DFT results

* aqueous reaction of the HF2⁻ ion with Zr(OH)3-NHZr(OH)3 (a model cluster for the oxidised surface of zirconium nitride) that breaks the Zr–N bond, 1 M etchant, 3 more waters treated explicitly, bond from the metal to the incoming group forms first: ωB97M-V/SMD//B3LYP-D4 (remark: this method missed its lab check; rough, as its top isn't a saddle; the metal has fewer neighbors than in many solids, so may react far more easily than its film; the metal may hold too few waters; ωB97M-V's barriers on metals are below measured ones; forms with a further bridge, which can be much lower, were left out) Gibbs free energy barrier at 25 °C (largest rise from the reactants or any preceding minimum) 65.9 kJ mol⁻¹, decadic logarithm of the Eyring–Polanyi rate per bond in s⁻¹ at 25 °C with etchant at 1 mol dm⁻³ 1.2
* Si–C bond cleavage in the SiC or SiCO cluster model Si(CH2SiH3)F2-CH2SiH3 by HF2⁻ in aqueous solution, with 3 extra explicit water molecules and 1 M etchant, via an associative route: ωB97M-V/SMD//B3LYP-D4 (remark: this method missed its lab check) Gibbs free energy barrier at 25 °C (largest rise from the reactants or any preceding minimum) 137.4 kJ mol⁻¹, decadic logarithm of the Eyring–Polanyi rate per bond in s⁻¹ at 25 °C with etchant at 1 mol dm⁻³ -11.3, log10 of the dilute-limit bimolecular TST rate constant per bond in M⁻¹ s⁻¹ at 25 °C -11.3
* aqueous reaction of HF with Si(NH2)F2–NH2 (a molecular model of silicon nitride) to cleave the Si–N linkage, with 3 extra explicit water molecules and 1 M etchant, via an associative route: LC-ωPBE-D3(BJ)/SMD//B3LYP-D4 (remark: this method missed its lab check; ωB97M-V's Si-N barriers are far below those from measured etch rates) Gibbs free energy barrier at 25 °C (largest rise from the reactants or any preceding minimum) 58.3 kJ mol⁻¹, decadic logarithm of the Eyring–Polanyi rate per bond in s⁻¹ at 25 °C with etchant at 1 mol dm⁻³ 2.6
* Si–O bond cleavage in SiF3-OSi(OH)3 (SiO2 cluster model) by OH⁻ and N(CH3)4⁺ in aqueous solution, associative mechanism, not the lowest pathway located, 3 additional explicit waters, preformed etchant complex at 1 mol/L: ωB97M-V/SMD//B3LYP-D4 (remark: this method missed its lab check) Gibbs free energy barrier at 25 °C (largest rise from the reactants or any preceding minimum) 70.6 kJ mol⁻¹
* aqueous Si-O scission with F⁻ as the etching species (Si(OSiH3)F2-OSiH3 cluster for SiO2), with 3 extra explicit water molecules and 1 M etchant, via an associative route: r²SCAN-D4/SMD//B3LYP-D4 (remark: this method missed its lab check) Gibbs free energy barrier at 25 °C (largest rise from the reactants or any preceding minimum) 41.0 kJ mol⁻¹, decadic logarithm of the Eyring–Polanyi rate per bond in s⁻¹ at 25 °C with etchant at 1 mol dm⁻³ 5.6
* the aqueous oxidation of the Si-H bond of Si(OH)2F-H by HO2⁻, 3 further explicit waters, etchant at 1 mol/L, multistep oxidation: ωB97M-V/SMD//B3LYP-D4 (remark: this method missed its lab check; probably too high, as this functional overestimates saddles with a long O-O bond) Gibbs free energy barrier at 25 °C (largest rise from the reactants or any preceding minimum) 70.2 kJ mol⁻¹, decadic logarithm of the Eyring–Polanyi rate per bond in s⁻¹ at 25 °C with etchant at 1 mol dm⁻³ 0.5, log10 of the dilute-limit bimolecular TST rate constant per bond in M⁻¹ s⁻¹ at 25 °C 5.1
* splitting of Ge(OH)2F-OGe(OH)3 (GeO2 model cluster) at the Ge–O bond by H2O2 (its O–O bond remaining unbroken) under aqueous conditions, with 3 extra explicit water molecules and 1 M etchant, via an associative route: PBE0-D3(BJ)/SMD//B3LYP-D4 (remark: this method missed its lab check) Gibbs free energy barrier at 25 °C (largest rise from the reactants or any preceding minimum) 39.9 kJ mol⁻¹, decadic logarithm of the Eyring–Polanyi rate per bond in s⁻¹ at 25 °C with etchant at 1 mol dm⁻³ 5.8
* Si–N bond cleavage by H3PO4 together with H3O⁺ in the silicon nitride cluster model Si(NH2)2(OH)-NHSiH3 in aqueous solution, reactants plus 3 explicit H2O, preformed etchant complex conc. 1 M, associative mechanism: ωB97M-V/SMD//B3LYP-D4 (remark: this method missed its lab check; probably overstates the barrier, as another protonated group would leave first; ωB97M-V's Si-N barriers are far below those from measured etch rates) Gibbs free energy barrier at 25 °C (largest rise from the reactants or any preceding minimum) 51.5 kJ mol⁻¹, log10 k (Eyring, per bond, k in s⁻¹, 25 °C, 1 M preassociated etchant) 3.8
* reaction in which H2O2 in water oxidizes the germanium–silicon bond of the SiGe model cluster Ge(GeH3)(SiH3)(OH)-SiH3, 3 extra explicit H2O, [etchant] = 1 M, multistep oxidation, not the lowest path found: LC-ωPBE-D3(BJ)/SMD//B3LYP-D4 (remark: this method missed its lab check; rough, as a constrained structure stands in for a saddle; ωB97M-V's barriers for Ge and SiGe are far above those from measured etch rates) Gibbs free energy barrier at 25 °C (largest rise from the reactants or any preceding minimum) 115.6 kJ mol⁻¹
* the aqueous oxidation of the Si-Si bond of Si(OH)-Si across the dimer of a nine-atom cage cut from Si(100) and capped with H (a cluster model of silicon) by HO2⁻, 3 further explicit waters, etchant at 1 mol/L, multistep oxidation: ωB97M-V/SMD//B3LYP-D4 (remark: this method missed its lab check) Gibbs free energy barrier at 25 °C (largest rise from the reactants or any preceding minimum) 33.9 kJ mol⁻¹, decadic logarithm of the Eyring–Polanyi rate per bond in s⁻¹ at 25 °C with etchant at 1 mol dm⁻³ 6.9
* the aqueous cleavage of the Si-Si bond of Si(AsH2)(SiH3)(OH)-SiH3 (a cluster model of silicon with arsenic) by F⁻, 3 further explicit waters, etchant at 1 mol/L, an alternative to the lowest path found, associative path: PBE0-D3(BJ)/SMD//B3LYP-D4 (remark: this method missed its lab check) Gibbs free energy barrier at 25 °C (largest rise from the reactants or any preceding minimum) 74.7 kJ mol⁻¹
* aqueous-phase scission of the silicon–oxygen bond in Si(OH)3-OSiH3 (a molecular model for SiO2) by HF, with 2 extra explicit water molecules and 1 M etchant, via an associative route: LC-ωPBE-D3(BJ)/SMD//B3LYP-D4 (remark: this method missed its lab check) Gibbs free energy barrier at 25 °C (largest rise from the reactants or any preceding minimum) 67.0 kJ mol⁻¹, decadic logarithm of the Eyring–Polanyi rate per bond in s⁻¹ at 25 °C with etchant at 1 mol dm⁻³ 1.1
* reaction of HF(aq) with the low-k SiOCH model cluster Si(CH3)2(OH)-OSiH3 that cleaves the Si–O bond, 3 additional explicit water molecules, 1 M etchant, associative pathway, not the lowest path found: LC-ωPBE-D3(BJ)/SMD//B3LYP-D4 (remark: this method missed its lab check) Gibbs free energy barrier at 25 °C (largest rise from the reactants or any preceding minimum) 84.9 kJ mol⁻¹
* aqueous cleavage of the Si-O bond of Si(OH)3-OCH3 (a cluster model of deposited SiO2) by F⁻, with 3 extra explicit water molecules and 1 M etchant, via an associative route: PBE0-D3(BJ)/SMD//B3LYP-D4 (remark: this method missed its lab check) Gibbs free energy barrier at 25 °C (largest rise from the reactants or any preceding minimum) 68.5 kJ mol⁻¹, decadic logarithm of the Eyring–Polanyi rate per bond in s⁻¹ at 25 °C with etchant at 1 mol dm⁻³ 0.8
* H3PO4-facilitated splitting of the Si–N linkage of SiF3-N(SiH3)2 (a molecular model of silicon nitride) by water in aqueous media, with 3 extra explicit water molecules and 1 M etchant, via an associative route: ωB97M-V/C-PCM//B3LYP-D4 (remark: this method missed its lab check; a lower path may exist; ωB97M-V's Si-N barriers are far below those from measured etch rates) Gibbs free energy barrier at 25 °C (largest rise from the reactants or any preceding minimum) 45.3 kJ mol⁻¹, decadic logarithm of the Eyring–Polanyi rate per bond in s⁻¹ at 25 °C with etchant at 1 mol dm⁻³ 4.8
* the aqueous cleavage of the Si-Br bond of SiH2(SiH3)-Br (a cluster model of silicon after a halogen's etch) by F⁻, 3 further explicit waters, etchant at 1 mol/L, associative path: DLPNO-CCSD(T)/CBS//B3LYP-D4 plus ωB97M-V/SMD solvation (remark: this method missed its lab check; rough, as its top isn't a saddle) Gibbs free energy barrier at 25 °C (largest rise from the reactants or any preceding minimum) 34.4 kJ mol⁻¹, decadic logarithm of the Eyring–Polanyi rate per bond in s⁻¹ at 25 °C with etchant at 1 mol dm⁻³ 6.8
* the aqueous cleavage of the Si-Si bond of Si(OH)3-SiH3 (a cluster model of silicon) by water (helped by F⁻), 3 further explicit waters, etchant at 1 mol/L, associative path: LC-ωPBE-D3(BJ)/SMD//B3LYP-D4 (remark: this method missed its lab check) Gibbs free energy barrier at 25 °C (largest rise from the reactants or any preceding minimum) 89.8 kJ mol⁻¹, decadic logarithm of the Eyring–Polanyi rate per bond in s⁻¹ at 25 °C with etchant at 1 mol dm⁻³ -2.9
* HF attack on the germanium model cluster GeH(GeH3)(OH)-GeH3 with Ge–Ge bond rupture in aqueous solution, 3 more waters included explicitly, 1 mol dm⁻³ etchant, proceeds directly with no adduct: r²SCAN-D4/SMD//B3LYP-D4 (remark: this method missed its lab check; ωB97M-V's barriers for Ge and SiGe are far above those from measured etch rates) Gibbs free energy barrier at 25 °C (largest rise from the reactants or any preceding minimum) 127.7 kJ mol⁻¹, decadic logarithm of the Eyring–Polanyi rate per bond in s⁻¹ at 25 °C with etchant at 1 mol dm⁻³ -9.6
* the aqueous cleavage of the Si-O bond of Si(OCH3)2(CH=CH2)-OCH3 by acid hydrolysis with H3O⁺, 3 further explicit waters, etchant at 1 mol/L, associative path: PBE0-D3(BJ)/SMD//B3LYP-D4 (remark: this method missed its lab check; probably too high, as the hydronium must stay beside the bond) Gibbs free energy barrier at 25 °C (largest rise from the reactants or any preceding minimum) 82.8 kJ mol⁻¹, decadic logarithm of the Eyring–Polanyi rate per bond in s⁻¹ at 25 °C with etchant at 1 mol dm⁻³ -1.7
* the aqueous cleavage of the Si-N bond of Si(NHSiH3)3-NH2 (a cluster model of silicon nitride) by HF with HCl, 3 further explicit waters, etchant at 1 mol/L, its parts already together, associative path: LC-ωPBE-D3(BJ)/SMD//B3LYP-D4 (remark: this method missed its lab check; ωB97M-V's Si-N barriers are far below those from measured etch rates) Gibbs free energy barrier at 25 °C (largest rise from the reactants or any preceding minimum) 42.7 kJ mol⁻¹, log10 k (Eyring, per bond, k in s⁻¹, 25 °C, 1 M preassociated etchant) 5.3
* wet-chemical Si-H bond oxidation by aqueous H2O2 in a SiH(GeH3)2-H cluster representing SiGe, multistep oxidation in 1 M etchant with 3 extra explicit solvent waters: ωB97M-V/SMD//B3LYP-D4 (remark: this method missed its lab check) Gibbs free energy barrier at 25 °C (largest rise from the reactants or any preceding minimum) 145.5 kJ mol⁻¹, decadic logarithm of the Eyring–Polanyi rate per bond in s⁻¹ at 25 °C with etchant at 1 mol dm⁻³ -12.7, log10 of the dilute-limit bimolecular TST rate constant per bond in M⁻¹ s⁻¹ at 25 °C -12.7
* the aqueous cleavage of the Si-H bond of Si(SiH3)3-H (a cluster model of silicon) by H2F3⁻, 3 further explicit waters, etchant at 1 mol/L, associative path: LC-ωPBE-D3(BJ)/SMD//B3LYP-D4 (remark: this method missed its lab check) Gibbs free energy barrier at 25 °C (largest rise from the reactants or any preceding minimum) 91.7 kJ mol⁻¹, decadic logarithm of the Eyring–Polanyi rate per bond in s⁻¹ at 25 °C with etchant at 1 mol dm⁻³ -3.3
* hydrolysis of Si(OSiH3)2(OH)–OSiH3 (a cluster mimicking SiO2) at the Si–O bond promoted by NH3(aq), with 3 extra explicit water molecules and 1 M etchant, via an associative route: ωB97M-V/C-PCM//B3LYP-D4 (remark: this method missed its lab check) Gibbs free energy barrier at 25 °C (largest rise from the reactants or any preceding minimum) 62.6 kJ mol⁻¹, decadic logarithm of the Eyring–Polanyi rate per bond in s⁻¹ at 25 °C with etchant at 1 mol dm⁻³ 1.8
* aqueous oxidation of the Si-Si bond of Si(OH)3-SiH3 (a cluster model of silicon) by H2O2 with F⁻, 3 further explicit waters, etchant at 1 mol/L, its parts already together, an alternative to the lowest path found, multistep oxidation: DLPNO-CCSD(T)/CBS//B3LYP-D4 plus ωB97M-V/SMD solvation (remark: this method missed its lab check) Gibbs free energy barrier at 25 °C (largest rise from the reactants or any preceding minimum) 73.4 kJ mol⁻¹
* wet-etch step in which HF(aq) with HCl(aq) cleaves the Si-Si bond of Si(OH)3-SiH3 (cluster model of Si), reactants plus 3 explicit H2O, preformed etchant complex conc. 1 M, associative mechanism: LC-ωPBE-D3(BJ)/SMD//B3LYP-D4 (remark: this method missed its lab check) Gibbs free energy barrier at 25 °C (largest rise from the reactants or any preceding minimum) 114.6 kJ mol⁻¹, log10 k (Eyring, per bond, k in s⁻¹, 25 °C, 1 M preassociated etchant) -7.3
* Si–O bond cleavage in SiF3-OSi(OH)2F (a cluster model of SiO2) by HF together with H3O⁺ in aqueous solution, associative mechanism, not the lowest pathway located, 3 additional explicit waters, preformed etchant complex at 1 mol/L: ωB97M-V/SMD//B3LYP-D4 (remark: this method missed its lab check) Gibbs free energy barrier at 25 °C (largest rise from the reactants or any preceding minimum) 41.1 kJ mol⁻¹
* the aqueous cleavage of the Si-Si bond of SiF-Si at a corner of a ten-atom cage cut from silicon and capped with H, as on a (111) face (a cluster model of silicon) by F⁻, 3 further explicit waters, etchant at 1 mol/L, an alternative to the lowest path found, associative path: r²SCAN-D4/SMD//B3LYP-D4 (remark: this method missed its lab check) Gibbs free energy barrier at 25 °C (largest rise from the reactants or any preceding minimum) 81.7 kJ mol⁻¹
* attack of OH⁻ on Si(OH)3-OSn(OH)3 (a cluster representing tin silicate) that breaks the Si–O bond in water, with 3 extra explicit water molecules and 1 M etchant, via an associative route: ωB97M-V/C-PCM//B3LYP-D4 (remark: this method missed its lab check; the metal has fewer neighbors than in many solids, so may react far more easily than its film; the metal may hold too few waters; forms with a further bridge, which can be much lower, were left out) Gibbs free energy barrier at 25 °C (largest rise from the reactants or any preceding minimum) 101.9 kJ mol⁻¹, decadic logarithm of the Eyring–Polanyi rate per bond in s⁻¹ at 25 °C with etchant at 1 mol dm⁻³ -5.1
* Si–N bond scission in Si(NH2)3-N(CH3)2, a molecular model of SiCN, via acidic hydrolysis with H3O⁺ in water, with 3 extra explicit water molecules and 1 M etchant, via an associative route: ωB97M-V/C-PCM//B3LYP-D4 (remark: this method missed its lab check; probably overstates the barrier, as another protonated group would leave first; ωB97M-V's Si-N barriers are far below those from measured etch rates) Gibbs free energy barrier at 25 °C (largest rise from the reactants or any preceding minimum) 42.5 kJ mol⁻¹, decadic logarithm of the Eyring–Polanyi rate per bond in s⁻¹ at 25 °C with etchant at 1 mol dm⁻³ 5.3
* the aqueous cleavage of the Ga-O bond of Ga(OH)F(H2O)-OGa(OH)2(H2O) (a cluster model of Ga2O3) by OH⁻, 3 further explicit waters, etchant at 1 mol/L, hydrolysis: LC-ωPBE-D3(BJ)/SMD//B3LYP-D4 (remark: this method missed its lab check; the metal has fewer neighbors than in many solids, so may react far more easily than its film; the metal may hold too few waters; ωB97M-V's barriers on metals are below measured ones; forms with a further bridge, which can be much lower, were left out) Gibbs free energy barrier at 25 °C (largest rise from the reactants or any preceding minimum) 25.5 kJ mol⁻¹, decadic logarithm of the Eyring–Polanyi rate per bond in s⁻¹ at 25 °C with etchant at 1 mol dm⁻³ 8.3
* Si–N bond cleavage by HF together with H3O⁺ in the silicon nitride cluster model Si(NH2)3-NHSiF3 in aqueous solution, reactants plus 3 explicit H2O, preformed etchant complex conc. 1 M, associative mechanism: r²SCAN-D4/SMD//B3LYP-D4 (remark: this method missed its lab check; probably overstates the barrier, as another protonated group would leave first; ωB97M-V's Si-N barriers are far below those from measured etch rates) Gibbs free energy barrier at 25 °C (largest rise from the reactants or any preceding minimum) 75.5 kJ mol⁻¹, log10 k (Eyring, per bond, k in s⁻¹, 25 °C, 1 M preassociated etchant) -0.4
* cleavage by aqueous HF of the Si–N bond of Si(OH)2-NH in cyclic Si(OH)2NH(SiH2NH), a cluster model for silicon nitride, 3 additional explicit water molecules, 1 M etchant, associative pathway, not the lowest path found: r²SCAN-D4/SMD//B3LYP-D4 (remark: this method missed its lab check; ωB97M-V's Si-N barriers are far below those from measured etch rates) Gibbs free energy barrier at 25 °C (largest rise from the reactants or any preceding minimum) 17.1 kJ mol⁻¹